PBE run on CdZnS₂ (Cm) finished: formation energy from the elements = -0.71 eV atom⁻¹
PBE run on orthorhombic palladium monosilicide finished: formation energy from the elements = -0.53 eV atom⁻¹ [measured: formation enthalpy -57.7 kJ/mol (298 K)]
LDA run on Ga₃BaNaP₄ (P4̄3m) (remark: doubtful: it includes the strain energy of another functional's geometry) finished: formation energy from the elements = -0.05 eV atom⁻¹
BLYP run on MoWTe₄ (Cm) (remark: doubtful: it includes the strain energy of another functional's geometry) finished: formation energy from the elements = 0.04 eV atom⁻¹
PBEsol run on Cd₃ZnS₄ (P4̄3m) finished: formation energy from the elements = -0.68 eV atom⁻¹
PET-OMat-S (machine-learned potential) run on SnSi₆Ge₇ (C2) finished: formation energy from the elements = 0.04 eV atom⁻¹
PBE+D3(BJ) run on In₃PAsSb (Imm2) (remark: doubtful: it includes the strain energy of another functional's geometry) finished: formation energy from the elements = -0.11 eV atom⁻¹
PBEsol run on Ti2CSi (Pmc21) finished: formation energy from the elements = -0.57 eV atom⁻¹